Calculations on the reaction O-H* + HfCl4 → O-HfCl3* + HCl at a full inhibitor layer of trimethoxy(propyl)silane (bound by Si(nPr)(OMe)3 + H* → SiC5H13O2* + CH4O; 2.0 per nm²) on native oxide of tungsten, modeled as amorphous WO₃ with 4.1 OH per nm² (cell footprint 1.46 nm²) with HSE06-D3(BJ)//r²SCAN+rVV10 (remark: not checked against measurements; one patch of a glass that a learned potential made) yield a reaction energy (from the separated reactants to the adsorbed products) of -0.62 eV and a reaction energy (from the separated reactants to the separated products) of -0.34 eV. With transition-state theory on r²SCAN+rVV10, we obtain for the reaction Hf(OiPr)4 → C12H27HfO4* + H* (by C-H scission; Hf(OiPr)4 = tetraisopropoxohafnium) at a full inhibitor layer of aniline (bound by aniline → C6H6N* + ½ H2; 5.4 per nm²), less one molecule per cell, on bare Cu(111) slab (1.48 nm² supercell, gas pressure 10 Pa) (remark: not checked against measurements; assumes that the H is carried off; with estimated vibrations) a log10 of the net rate per site in s⁻¹, ignoring competing reactions (150 °C) of -10.8, a log10 of the net rate per site in s⁻¹, ignoring competing reactions (250 °C) of -9.5 and a log10 of the net rate per site in s⁻¹, ignoring competing reactions (350 °C) of -8.5. Calculations on WOCl4 adsorbed on a full inhibitor layer of (dimethylamino)trimethylsilane (bound by SiMe3(NMe2) + H* → SiC3H9* + C2H7N; 2.7 per nm²), less one molecule per cell, on amorphous Al₂O₃ with 7.2 OH/nm² (cell footprint 1.11 nm²) with transition-state theory on HSE06-D3(BJ)//r²SCAN+rVV10 (remark: not checked against measurements; one patch of a glass that a learned potential made; the adsorbed precursor has a lower state, perhaps behind a barrier; the slab has a lower form; with estimated vibrations) yield a Arrhenius activation energy of molecular desorption (400 °C) of 1.52 eV, a log10 of the rate constant of molecular desorption in s⁻¹ (250 °C) of 3.0, a log10 of the rate constant of molecular desorption in s⁻¹ (400 °C) of 6.3 and a log10 of the rate constant of molecular desorption in s⁻¹ (550 °C) of 8.4. With optB88-vdW//r²SCAN+rVV10, we obtain for the reaction C7H5O* + H2 → benzaldehyde + H* at a full inhibitor layer of benzaldehyde (bound by benzaldehyde → C7H5O* + ½ H2; 2.5 per nm²) on bare Ru(0001) (1.57 nm² cell) (remark: r2SCAN+rVV10 missed its lab check on layers' densities and losses; includes a rearrangement of the surface) an activation barrier (from the adsorbed state) of 0.12 eV. With rev-vdW-DF2//r²SCAN+rVV10, we obtain for the reaction MoF6 → MoF4* + F* + F* at a full inhibitor layer of pyridine (bound by pyridine → C5H4N* + ½ H2; 4.6 per nm²), less one molecule per cell, on bare Mo(110) slab (cell footprint 1.54 nm²) (remark: not checked against measurements; the inhibitors move aside, over an unknown barrier) a reaction energy (from the separated reactants to the adsorbed products) of -2.96 eV. Calculations on the reaction N-H* + Ru(EtCp)2 → N-Ru(EtCp)* + EtCpH (Ru(EtCp)2 = bis(ethylcyclopentadienyl)ruthenium) at a full inhibitor layer of octylphosphonic acid (bound by OctPO3H2 + NH2* → PC8H18O3* + NH3; 4.3 per nm²) on amorphous Si3N4 with 4.3 NH2 and 4.3 NH per nm² (1.16 nm² cell, gas at 10 Pa) with transition-state theory on rev-vdW-DF2//r²SCAN+rVV10 (remark: not checked against measurements; from a constrained structure, not a true saddle; its edge-sharing tetrahedra may be unusually reactive; one patch of a glass that a learned potential made; other bonds change too; the final products' energy is unknown; the slab has a lower form; with estimated vibrations) yield a log10 of the net rate per site in s⁻¹, ignoring competing reactions (150 °C) of -96.3, a log10 of the net rate per site in s⁻¹, ignoring competing reactions (250 °C) of -78.2 and a log10 of the net rate per site in s⁻¹, ignoring competing reactions (350 °C) of -65.8. Calculations on the reaction [C7H8N]* + MoO2Cl2 → Cl* + [C7H8N]MoO2Cl at a full inhibitor layer of p-toluidine (bound by toluidine → C7H8N* + ½ H2; 5.6 per nm²) on bare (100) face of TiN (cell footprint 1.78 nm²) with r²SCAN+rVV10 (remark: not checked against measurements; other bonds change too; the top may be a constrained point on the way into the layer) yield a transition-state energy (relative to the separated reactants) of 4.57 eV. With optB88-vdW//r²SCAN+rVV10, we obtain for the reaction O-H* + Mo(PhEt)2 → O-Mo(PhEt)(PhEt·H)* (Mo(PhEt)2 = bis(ethylbenzene)molybdenum) on amorphous Si₂N₂O substrate exposing 1.7 NH₂, 3.4 OH and 3.4 NH sites per square nanometer (cell footprint 1.18 nm²) (remark: r2SCAN+rVV10 missed its lab check on barriers; a higher saddle may lie on the way; a lower path may exist; an unconfirmed saddle; its edge-sharing tetrahedra may be unusually reactive; one patch of a glass that a learned potential made; the slab has a lower form) an activation barrier (from the adsorbed state) of 1.33 eV and a transition-state energy (relative to the separated reactants) of 0.19 eV. Calculations on the reaction O-H* + Hf(NMe2)4 → O-Hf(NMe2)3* + HNMe2 (Hf(NMe2)4 = tetrakis(dimethylamido)hafnium) at a full inhibitor layer of dichlorodimethylsilane (bound by SiMe2Cl2 + H* → SiC2H6Cl* + HCl; 3.3 per nm²) on amorphous HfO₂ with 6.7 OH/nm² (cell footprint 1.19 nm²) with rev-vdW-DF2//r²SCAN+rVV10 (remark: not checked against measurements; a surface atom is drawn up, over an unknown barrier; one patch of a glass that a learned potential made) yield a reaction energy (from the separated reactants to the adsorbed products) of 0.93 eV and a reaction energy (from the separated reactants to the separated products) of 1.22 eV. With optB88-vdW//r²SCAN+rVV10, we obtain for tetrakis(dimethylamido)hafnium adsorbed on a full inhibitor layer of butyltrihydroxysilane (bound by Si(nBu)(OH)3 → SiC4H11O3* + ½ H2; 5.4 per nm²), less one molecule per cell, on bare W(110) slab (cell footprint 1.48 nm²) (remark: not checked against measurements; the reference layer relaxed to a lower form) a molecular adsorption energy (negative if bound) of -0.83 eV. Calculations on tetrakis(tert-butoxo)hafnium adsorbed on fully H-covered 4H-SiC(0001) with one adatom on each top Si site (1.56 nm² supercell, gas pressure 10 Pa) with transition-state theory on r²SCAN+rVV10 (remark: not checked against measurements; on the hexagonally stacked one of this polytype's two terraces) yield a log10 of the equilibrium fractional coverage by the intact molecule, ignoring reactions (250 °C) of -9.2. Calculations on the reaction O-H* + MoCl5 → O-MoCl4* + HCl at a full inhibitor layer of ethanol (bound by EtOH + OH* → C2H5O* + H2O; 4.5 per nm²), less one molecule per cell, on hydroxylated m-ZrO₂(1̄11) with 4.5 bridging OH/nm² (1.33 nm² supercell, gas pressure 10 Pa) with transition-state theory on r²SCAN+rVV10 (remark: not checked against measurements; with estimated vibrations) yield a log10 of the net rate per site in s⁻¹, ignoring competing reactions (250 °C) of 4.1, a log10 of the net rate per site in s⁻¹, ignoring competing reactions (400 °C) of 4.1 and a log10 of the net rate per site in s⁻¹, ignoring competing reactions (550 °C) of 4.0. With r²SCAN+rVV10, we obtain for the reaction [C8H17O3P]H* + HfCp(NMe2)3 → [C8H17O3P]Hf(C5H5)(NMe2)2* + HNMe2 (HfCp(NMe2)3 = (cyclopentadienyl)tris(dimethylamido)hafnium) at a full inhibitor layer of octylphosphonic acid (bound by OctPO3H2 + OH* → PC8H18O3* + H2O; 4.1 per nm²) on amorphous SiO₂ with 4.1 OH/nm² (cell footprint 1.45 nm²) (remark: not checked against measurements; from a constrained structure, not a true saddle; one patch of a glass that a learned potential made; the slab has a lower form) a transition-state energy (relative to the separated reactants) of 3.76 eV and an activation barrier (from the adsorbed state) of 4.44 eV. With r²SCAN+rVV10, we obtain for the reaction O-H* + Ru(tmm)(CO)3 → O-Ru(CO)3(tmm·H)* (Ru(tmm)(CO)3 = tricarbonyl(trimethylenemethane)ruthenium) at a full inhibitor layer of acetylacetone (enol) (bound by Hacac + OH* → C5H7O2* + H2O; 2.5 per nm²), less one molecule per cell, on model ruthenium native oxide, disordered RuO₂ on Ru(0001), OH density 3.8 per nm² (cell footprint 1.57 nm²) (remark: not checked against measurements; one patch of a glass that a learned potential made) a reaction energy (from the separated reactants to the adsorbed products) of -0.71 eV. Calculations on the reaction Ru(cymene)(chd) → Ru(cymene)* + chd* (Ru(cymene)(chd) = (1,3-cyclohexadiene)(p-cymene)ruthenium) on bare Co(0001) slab (cell footprint 1.47 nm²) with RPBE//r²SCAN+rVV10 (remark: not checked against measurements) yield a reaction energy (from the separated reactants to the adsorbed products, with the surface annealed) of 0.07 eV. Calculations on GeCl4 adsorbed on Si₀.₅Ge₀.₅(100)-(2×1) with the dangling bond of each dimer atom saturated by one H (cell footprint 1.22 nm²) with transition-state theory on optB88-vdW//r²SCAN+rVV10 (remark: not checked against measurements; one random arrangement of the alloy) yield a log10 of the rate constant of molecular desorption in s⁻¹ (150 °C) of 11.6, a log10 of the rate constant of molecular desorption in s⁻¹ (250 °C) of 12.4 and a log10 of the rate constant of molecular desorption in s⁻¹ (350 °C) of 12.9. With transition-state theory on optB88-vdW//r²SCAN+rVV10, we obtain for the reaction O-H* + Hf(NMe2)4 → O-Hf(NMe2)3* + HNMe2 (Hf(NMe2)4 = tetrakis(dimethylamido)hafnium) at a full inhibitor layer of (dimethylamino)trimethylsilane (bound by SiMe3(NMe2) + H* → SiC3H9* + C2H7N; 2.8 per nm²), less one molecule per cell, on (0001) facet of wurtzite-type ZnO bearing 5.6 bridging hydroxyl (OH) groups per square nanometer (1.44 nm² supercell, gas pressure 10 Pa) (remark: not checked against measurements; other bonds change too; the polar slab has an unscreened field; with estimated vibrations) a Arrhenius activation energy of the reaction from the adsorbed state (250 °C) of 0.62 eV, a log10 of the rate constant of the reaction from the adsorbed state in s⁻¹ (250 °C) of 7.1, a log10 of the reverse rate constant in s⁻¹ (250 °C) of 9.1 and a log10 of the reaction probability per collision (250 °C) of -0.7. Calculations on the reaction RuCpEt(CO)2 → Ru(C5H5)(CO)2* + Et* (RuCpEt(CO)2 = dicarbonyl(cyclopentadienyl)(ethyl)ruthenium) on uncovered cubic TaN(100) in a distorted form (cell footprint 1.54 nm²) with r²SCAN+rVV10 (remark: this method missed its lab check on barriers; a structure isn't fully relaxed; the ideal slab's distortion is peculiar to this cell) yield an activation barrier (from the adsorbed state) of 0.58 eV and a transition-state energy (relative to the separated reactants) of -2.40 eV. Calculations on the reaction Ru(tmm)(CO)3 → C7H5O3Ru* + H* (by C-H scission, and then H2O leaves to the gas; Ru(tmm)(CO)3 = tricarbonyl(trimethylenemethane)ruthenium) at a full inhibitor layer of butylphosphonic acid (bound by BuPO3H2 → PC4H10O3* + H*; 2.8 per nm²), less one molecule per cell, on wurtzite CoO(0001) with 5.7 bridging OH per nm² (a model of native cobalt oxide) (1.40 nm² supercell, gas pressure 10 Pa) with transition-state theory on optB88-vdW//r²SCAN+rVV10 (remark: not checked against measurements; from a constrained structure, not a true saddle; the highest top is that of the by-product's leaving; the true top may be higher; this method nearly closes the oxide's gap; with estimated vibrations) yield a log10 of the net rate per site in s⁻¹, ignoring competing reactions (150 °C) of -10.5, a log10 of the net rate per site in s⁻¹, ignoring competing reactions (250 °C) of -8.6 and a log10 of the net rate per site in s⁻¹, ignoring competing reactions (350 °C) of -7.3. Calculations on the reaction Ru(tmm)(CO)3 → Ru(tmm)(CO)2* + CO (Ru(tmm)(CO)3 = tricarbonyl(trimethylenemethane)ruthenium) on a-MoO₃ surface (4.1 OH nm⁻²) representing the native oxide of molybdenum (1.46 nm² supercell, gas pressure 10 Pa) with transition-state theory on rev-vdW-DF2//r²SCAN+rVV10 (remark: this method missed its lab check on sticking probabilities; an approximate top, which may be no true saddle; its electronic state is in doubt; one patch of a glass that a learned potential made) yield a log10 of the rate constant of the reaction from the adsorbed state in s⁻¹ (250 °C) of -0.7. Calculations on MoOCl4 adsorbed on (0001)-oriented hexagonal La₂O₃ with a hydroxyl-terminated surface carrying 10.0 OH sites per nm² (cell footprint 1.20 nm²) with r²SCAN+rVV10 (remark: includes a surface proton's move; the adsorbed molecule has a nearly broken bond; the slab has a lower form; the surface has many forms, and lower ones may exist) yield a shortest distance from the molecule's Mo to the surface's O of 1.77 Å, a shortest distance from the molecule's Cl to the surface's La of 3.09 Å, a shortest distance from the molecule's Cl to the surface's H of 2.11 Å, an elongation of the molecule's most stretched Mo-Cl bond on adsorption of 24 % and a net Bader charge of the adsorbed molecule of -0.66 e. Calculations on the reaction Mo(C6H6)(C6H6·H)* + H2 → MoH(C6H6)(C6H6·H)* + H* (with that H on an atom that held the fragment) on a-Ta₂O₅:OH (4.7 per nm²) with O-Mo(C₆H₆)(C₆H₆·H)* from the O-H* + Mo(C₆H₆)₂ step (cell footprint 1.27 nm²) with ωB97M-V//r²SCAN+rVV10 (remark: not checked against measurements; a lower path may exist; one patch of a glass that a learned potential made; the slab has a lower form) yield an activation barrier (from the adsorbed state) of 1.24 eV and a transition-state energy (relative to the separated reactants) of 1.15 eV. With optB88-vdW//r²SCAN+rVV10, we obtain for the reaction Ru(dmbd)(CO)3 → Ru(dmbd)(CO)2* + CO* (Ru(dmbd)(CO)3 = tricarbonyl(2,3-dimethylbutadiene)ruthenium) on unpassivated (010)-oriented NiSi (Pnma axes, with b the smallest lattice constant) (cell footprint 1.13 nm²) (remark: not checked against measurements; the slab has a lower form) a reaction energy (from the separated reactants to the adsorbed products) of -2.02 eV.